Calculations on an O atom (bonded to 2 Ga; to 3 Ga without the defect; 3.92 Å from the defect) at an O vacancy holding one H (charge -1; as H on metal; the missing O was bonded to 2 Ga and 2 Zn; nearest metals Zn at 1.6 Å, Ga at 1.8 Å, Ga at 2.1 Å, Zn at 2.2 Å and Ga at 3.2 Å) in amorphous ternary oxide containing gallium and zinc in a mole ratio of 5 to 1 with HSE06 on r²SCAN geometries (remark: such values missed their lab check; a learned potential made the glass; metals trap two of the electrons; the sign means little, as η is near 1) yield a ¹⁷O quadrupolar coupling constant C_Q of -5.80 MHz. Calculations on transition state 3 in the aqueous-phase Zr–O scission of the ZrO2 model cluster Zr(OH)F2-OZr(OH)3 by H3PO4 (3 further explicit waters, etchant at 1 mol/L, a path on which the metal first binds the new group; at this point: Zr-O forms) with B3LYP-D4/C-PCM yield a Zr–O distance to the leaving group of 2.134 Å, an imaginary frequency magnitude of 105 1/cm, a length of the partially formed Zr-O bond of 3.046 Å and an angle θ between the incipient bond and the bond to the leaving group (LG) of 78 °. Calculations on solid Cr(C6H9)(C5H5)(CO)2 (C6H9 has SMILES C1=CCCC[CH-]1) (molecular solid crystallizing in P21/c, primitive cell containing 4 formula units) with PBE0-D4//rev-vdW-DF2 (remark: the same calculation in rev-vdW-DF2 missed its lab check on differences between like compounds; melting and decomposition are ignored; this method overstates metal-organics' vapor pressures, on average over tenfold) yield a base-10 logarithm of the vapor pressure in Pa at 25 °C of 0.9, a base-10 logarithm of the vapor pressure in Pa at 50 °C of 2.1, a base-10 logarithm of the vapor pressure in Pa at 100 °C of 3.9, a base-10 logarithm of the vapor pressure in Pa at 150 °C of 5.3 and a T_sub(P_vap = 1 Torr) of 325 K. Calculations on a substrate-free layer, 0.85 nm thick, parallel to the (01-12) plane of Al3Pt2 [P-3m1, No. 164] (12-layer slab at 300 K, current in the [01-1-1] direction) with PBEsol + non-self-consistent spin-orbit coupling on rescaled r²SCAN geometries (remark: not checked against measurements) yield a G_ball/W (ΔE_F = -0.2 eV) of 3.54 G₀/nm, a G_ball/W (ΔE_F = -0.1 eV) of 3.30 G₀/nm, a G_ball/W (ΔE_F = +0.1 eV) of 2.73 G₀/nm and a G_ball/W (ΔE_F = +0.2 eV) of 2.28 G₀/nm. Calculations on Fe on Si's site in 3C-SiC [F-43m] (3C polytype, charge 0, spin 2, about C3v symmetry, nucleus: Si with 4 C at 1.88 to 1.89 Å, 3.07 Å from the atom with the most spin, mean of 3 alike) with HSE06 (remark: may be spin-contaminated; the isotropic part lacks core polarization) yield an isotropic part of the ²⁹Si hyperfine tensor of -3.70 MHz and a ²⁹Si anisotropic hyperfine parameter b (with A∥ = a + 2b) of -0.49 MHz. With HSE06, we obtain for Ru on the Al site (Ru_{Al}) in corundum (Al2O3) (charge -2, spin 1/2, about C1 symmetry, nucleus: O with 3 Al at 1.79 to 1.95 Å and 1 Ru at 2.14 Å, 2.14 Å from the atom with the most spin, mean of 2 alike) (remark: this charge is never the stable one) a ¹⁷O A-tensor eigenvalue of smallest magnitude of -6.36 MHz, an intermediate-magnitude principal value of the ¹⁷O hyperfine tensor of -6.53 MHz, an oxygen-17 hyperfine interaction tensor eigenvalue farthest from zero of -11.1 MHz and an A_iso^core(¹⁷O) of 0.31 MHz. Calculations on the aqueous oxidation of the Si-Sb bond of SiF3-SbH2 (a cluster model of antimony-doped silicon) by H2O2 (3 further explicit waters, etchant at 1 mol/L, multistep oxidation) with ωB97M-V/C-PCM//B3LYP-D4 (remark: this method missed its lab check; the change with temperature is unreliable) yield a log10 of the per-bond transition state theory rate in s⁻¹ at 80 °C in 1 M etchant of 2.3. Calculations on (benzene)(1,3-cyclohexadiene)ruthenium adsorbed on bare Ru(0001) (molecular adsorbate, areal density 0.99 nm⁻²) with r²SCAN+rVV10 (remark: partly dissociated, with a bond stretched by over 18%) yield a Bader charge on the adsorbate (net, positive for electron loss) of -0.42 e and an adsorbate-induced work-function shift, Δφ of -1.41 eV.